Computed values

| compound | space group | system | theory | remark | result |
|---|---|---|---|---|---|
| Sr3Te2S | I4/mmm, #139 | nitrogen-on-sulfur substitution (NS) | r²SCAN+rVV10 with HSE06 band edges | - | unpaired electrons (charge +3) 2; unpaired electrons (charge +2) 1; unpaired electrons (charge +1) 0.00; unpaired electrons (charge 0) 1; unpaired electrons (charge -1) 0.00 |
| RbOH·H2O | Cmc21, #36 | vacant rubidium site (VRb) | r²SCAN with HSE06 band edges | further charges may be stable | zero phonon line (electron capture at charge 0) 3.81 eV; relaxation energy (electron capture at charge 0) 2.37 eV; mean phonon energy (electron capture at charge 0) 126 meV; classical barrier to nonradiative capture (electron capture at charge 0) 0.22 eV; emission peak if radiative (electron capture at charge 0) 1.45 eV; emission width at 300 K (electron capture at charge 0) 1.29 eV |
| Ba3Te2O9 | P63/mmc, #194 | terbium-on-barium substitution (TbBa), Wyckoff 2c, x = 1/3, y = 2/3, z = 0.25 | hybrid DFT (HSE06) | 4f levels left out | transition level above valence band (+1/-1) 3.46 eV; transition level below conduction band (+1/-1) 1.03 eV |
| MnTiVSe2S2 | Cm | (010) surface, ending in MnTiVSe2S2 over MnTiVSe2S2 | DFT (r2SCAN) | - | work function 5.15 eV |
| Y5Rh2In4 | Pbam | (110) surface, ending in half a plane of In over Rh | DFT (r2SCAN) | - | work function 3.80 eV |
| Sr2BiV3O11 | P-1, #2 | hydrogen at an interstitial site (H_i), in the growth limit that most favours this defect | r²SCAN with HSE06 band edges | - | formation energy with Fermi level in mid gap 0.42 eV |
| W7Mo | Im-3m, #229 | neutral vacant tungsten site (VW), 8c site (0.25, 0.25, 0.25), under W-rich conditions | DFT (r2SCAN) | - | unrelaxed formation energy 3.60 eV; change of net moment 0.0 μB |
| zinc-blende boron phosphide (100) | - | top layer half a plane of P, then B | DFT (r2SCAN) | - | outer atoms move out from slab middle (P) 0.25 Å |